| compound | symmetry | case | theory | remark | E_b(solute–vacancy), with E_b > 0 for attraction [eV] |
|---|---|---|---|---|---|
| TiSi | No. 62 | iron diffusing by the vacancy mechanism, on the Ti site, paired with a V_Ti, axes b < c < a | PBEsol on r2SCAN geometries | not checked against measurements | 0.35 |